Task: estimate the ωB97M-V//ωB97X-D3(BJ) result for the dissociation of gas-phase SnH3(OH)⁺ into SnH2(OH)⁺ and H (remark: not checked against measurements).
Answer: dissociation energy at 0 K 0.36 eV

Q: What does ωB97M-V//ωB97X-D3(BJ) give for WH2Cl2⁻(g) → WH2Cl(g) + Cl⁻(g) (remark: not checked against measurements)?
A: The dissociation energy at 0 K is 2.69 eV.

Q: What does ωB97M-V//ωB97X-D3(BJ) give for the gas-phase dissociation mmp⁺ (rearranged) → Me2CO⁺ + CH2OMe (parent molecule: 1-methoxy-2-methyl-2-propoxyl radical) (remark: not checked against measurements)?
A: The dissociation energy at 0 K is 4.05 eV.

Q: What does ωB97M-V//ωB97X-D3(BJ) give for gas-phase Au-atom loss from the Au(OH)⁺ cation to form OH⁺ (remark: not checked against measurements)?
A: The dissociation energy at 0 K is 5.55 eV.

Task: estimate the ωB97M-V//ωB97X-D3(BJ) result for the gas-phase dissociation SiEt(OMe)⁻ → Si(OMe) + C2H5⁻ (remark: not checked against measurements).
Answer: dissociation energy at 0 K 3.33 eV

Q: What does ωB97M-V//ωB97X-D3(BJ) give for anion dissociation (SiH(OH)⁻ → Si(OH)⁻ + H, gas phase) (remark: not checked against measurements)?
A: The dissociation energy at 0 K is 3.08 eV.

Q: What does ωB97M-V//ωB97X-D3(BJ) give for Sn(SiH3)⁺ → Sn⁺ + SiH3 (gas phase) (remark: not checked against measurements)?
A: The dissociation energy at 0 K is 2.11 eV.

Q: What does ωB97M-V//ωB97X-D3(BJ) give for the gas-phase dissociation NbCl5(CO)⁻ → NbCl5⁻ + CO (remark: not checked against measurements; far from the other functionals)?
A: The dissociation energy at 0 K is 0.35 eV.

Q: What does ωB97M-V//ωB97X-D3(BJ) give for the reaction IrOCl⁺(g) → IrO(g) + Cl⁺(g) (remark: not checked against measurements; a ground state's spin is unsure)?
A: The dissociation energy at 0 K is 6.91 eV.

Q: What does ωB97M-V//ωB97X-D3(BJ) give for the gas-phase dissociation of the weakly bound complex CoCl2(NH3)⁻ into CoCl(NH3) and Cl⁻ (remark: not checked against measurements)?
A: The dissociation energy at 0 K is 1.70 eV.

Task: estimate the ωB97M-V//ωB97X-D3(BJ) result for the gas-phase dissociation FeCpH(CO)2⁺ → FeCpH(CO)⁺ (rearranged) + CO (remark: not checked against measurements).
Answer: dissociation energy at 0 K 0.99 eV

Q: What does ωB97M-V//ωB97X-D3(BJ) give for the gas-phase dissociation Sr(allyl)⁺ → Sr + allyl⁺ (remark: not checked against measurements)?
A: The dissociation energy at 0 K is 4.59 eV.

Q: What does ωB97M-V//ωB97X-D3(BJ) give for the gas-phase dissociation SnMe3(NCO)⁺ → SnMe3 + NCO⁺ (remark: not checked against measurements)?
A: The dissociation energy at 0 K is 6.66 eV.

Q: What does ωB97M-V//ωB97X-D3(BJ) give for VCl4⁻(g) → VCl3(g) + Cl⁻(g) (remark: not checked against measurements; unsure, as CCSD(T) disagrees)?
A: The dissociation energy at 0 K is 3.53 eV.

Q: What does ωB97M-V//ωB97X-D3(BJ) give for the gas-phase dissociation SnH2(tBu)⁻ → SnH2⁻ + tBu (remark: not checked against measurements)?
A: The dissociation energy at 0 K is 2.02 eV.

Task: estimate the ωB97M-V//ωB97X-D3(BJ) result for the reaction InF2⁺(g) → InF(g) + F⁺(g) (remark: not checked against measurements).
Answer: dissociation energy at 0 K 10.99 eV

Task: estimate the ωB97M-V//ωB97X-D3(BJ) result for anion dissociation (NbFCl3⁻ → NbFCl2⁻ + Cl, gas phase) (remark: not checked against measurements).
Answer: dissociation energy at 0 K 4.68 eV

Task: estimate the ωB97M-V//ωB97X-D3(BJ) result for the gas-phase dissociation Zn(allyl)Me⁻ → Zn(allyl) + CH3⁻ (remark: not checked against measurements; the ion is at best metastable).
Answer: dissociation energy at 0 K 2.72 eV

Task: estimate the ωB97M-V//ωB97X-D3(BJ) result for the gas-phase dissociation TiCp(NH2)2⁻ → TiCp(NH2)⁻ + NH2 (remark: not checked against measurements; a ground state's spin is unsure; spin-contaminated).
Answer: dissociation energy at 0 K 3.86 eV

Task: estimate the ωB97M-V//ωB97X-D3(BJ) result for the gas-phase dissociation Ru(dmbd)(CO)2⁻ → Ru(dmbd)(CO)⁻ + CO (dmbd: 2,3-dimethylbutadiene) (remark: not checked against measurements).
Answer: dissociation energy at 0 K 2.20 eV

Task: estimate the ωB97M-V//ωB97X-D3(BJ) result for the gas-phase dissociation SiCl3(OSiH3)⁺ → SiCl3⁺ + SiH3O (remark: not checked against measurements).
Answer: dissociation energy at 0 K 2.89 eV

Task: estimate the ωB97M-V//ωB97X-D3(BJ) result for rearranged CHFBrI⁺ → CHFI⁺ + Br (gas phase) (remark: not checked against measurements).
Answer: dissociation energy at 0 K 1.09 eV

Q: What does ωB97M-V//ωB97X-D3(BJ) give for the gas-phase dissociation SnMe(NMe2)3⁻ → Sn(NMe2)3⁻ + CH3 (remark: not checked against measurements)?
A: The dissociation energy at 0 K is 0.46 eV.

Q: What does ωB97M-V//ωB97X-D3(BJ) give for the gas-phase dissociation SiF2BrI⁻ → SiF2Br + I⁻ (remark: not checked against measurements)?
A: The dissociation energy at 0 K is 1.45 eV.

Q: What does ωB97M-V//ωB97X-D3(BJ) give for GaCl3(C2H4)⁻(g) → GaCl2(C2H4)(g) + Cl⁻(g) (remark: not checked against measurements)?
A: The dissociation energy at 0 K is 2.59 eV.

Task: estimate the ωB97M-V//ωB97X-D3(BJ) result for the gas-phase dissociation Ph⁺ → C6H4 (SMILES c1ccccc#1) + H⁺ (parent molecule: phenyl radical) (remark: not checked against measurements).
Answer: dissociation energy at 0 K 9.00 eV

Task: estimate the ωB97M-V//ωB97X-D3(BJ) result for removal of a neutral CO fragment from Pt(CO)4⁺ in vacuum to leave Pt(CO)3⁺ (remark: not checked against measurements; far from the other functionals).
Answer: dissociation energy at 0 K 0.73 eV

Q: What does ωB97M-V//ωB97X-D3(BJ) give for the gas-phase dissociation ZnCl(StBu)⁻ → ZnCl⁻ + StBu (remark: not checked against measurements)?
A: The dissociation energy at 0 K is 2.08 eV.

Q: What does ωB97M-V//ωB97X-D3(BJ) give for the gas-phase dissociation Ta(NtBu)(OH)2⁻ → Ta(OH)2⁻ + NtBu (remark: not checked against measurements)?
A: The dissociation energy at 0 K is 6.08 eV.

Q: What does ωB97M-V//ωB97X-D3(BJ) give for RhHCl⁻(g) → RhH(g) + Cl⁻(g) (remark: not checked against measurements)?
A: The dissociation energy at 0 K is 1.83 eV.

Q: What does ωB97M-V//ωB97X-D3(BJ) give for bond scission of NBr⁺ in vacuum leading to separated N⁺ and Br (remark: not checked against measurements)?
A: The dissociation energy at 0 K is 6.16 eV.

Task: estimate the ωB97M-V//ωB97X-D3(BJ) result for the gas-phase dissociation Ru(CO)3(thf)⁻ → Ru(CO)3⁻ + THF (thf: tetrahydrofuran) (remark: not checked against measurements).
Answer: dissociation energy at 0 K 0.28 eV